First-principles data

formula  system  theory  remark  result
V_O defect in the interface region of a-Al₂O₃ on a-InGaZnO₄  depth in a-InGaZnO₄ = 6.4 Å, relative to interface 1  DFT-HSE06  one site in one model; one charge is only metastable; the glass itself may hold the carrier; the defect moves or rebonds away from this site; a lower structure may be missing; this method missed its lab check  E_t − E_v (+2/+1), a-InGaZnO₄ 3.53 eV; E_t − E_v (+2/0), a-InGaZnO₄ 2.97 eV
substitutional Mg on the Ga site plus added H near the a-SiO₂/a-InGaZnO₄ heterointerface (interface model 2)  depth in a-InGaZnO₄ = 3.9 Å, relative to interface 1  DFT-HSE06  one site in one model; this method missed its lab check  E_t − E_v (+2/0), a-InGaZnO₄ 1.01 eV